{"formula": "tysonite LaF3", "sg": "P-3c1, #165", "xc": "HSE06", "a-axis length [Å]": 7.200, "c [Å]": 7.354, "observed": "a = 7.186, c = 7.352 Å (hexagonal LaF3 type)"}
{"formula": "ZrTe2S6", "sg": "C2/m, #12", "xc": "r2SCAN+D3(BJ)", "a-axis length [Å]": 12.05, "b-axis length [Å]": 3.743, "c [Å]": 10.60}